Compound  Case  Functional  Remark  Result
GaN(0001), with OH on three in four of the top Ga atoms and H2O on the rest  reaction O-H* + SiMe3(NMe2) → O-SiMe3* + HNMe2 (first ligand exchange), lateral cell area of 1.05 nm²  r2SCAN+rVV10  the polar slab has an unscreened field  ΔZPE‡ (transition state minus adsorbed state) 0.03 eV; change in the transition-state energy on including ZPE, versus separated reactants 0.04 eV; zero-point correction to E_ads before reaction 0.01 eV; ZPE contribution to the overall reaction energy, with reactants and products both at infinite separation 0.05 eV
electron-attachment-induced OH loss from gas-phase Ir(OH)3 giving Ir(OH)2⁻  -  PBE0-D3(BJ)//ωB97X-D3(BJ)  not checked against measurements  Eth (thermochemical, 0 K) 1.40 eV
the aqueous cleavage of the Si-N bond of Si(NH2)3-NH2 (a cluster model of silicon nitride) by HF2⁻  3 further explicit waters, etchant at 1 mol/L, associative path  DLPNO-CCSD(T)/CBS//B3LYP-D4 plus ωB97M-V/SMD solvation  this method missed its lab check  relative Gibbs energy of the pre-reactive complex (25 °C, separated reactants as zero) 24.7 kJ mol⁻¹; activation free energy from the separated reactants to the first transition state (Si–F bond formation) at 25 °C 38.1 kJ mol⁻¹; ΔG for forming the first intermediate, an adduct, from the separate reactants at 25 °C -23.3 kJ mol⁻¹; ΔG of the second intermediate vs. separated reactants (adduct, 25 °C) -23.2 kJ mol⁻¹; relative free energy of TS2 at 25 °C (Si-N cleavage, separated reactants taken as zero) 1.0 kJ mol⁻¹; relative Gibbs energy of the post-reaction complex (25 °C, separated reactants as zero) -64.7 kJ mol⁻¹
Mo self-diffusion along the Σ9 (114)[1-10] symmetric tilt grain boundary in bcc Mo  -  RPBE  the same calculation in r2SCAN missed its lab check  E_f(V_Mo) 1.57 eV; self-interstitial formation energy in Mo 1.47 eV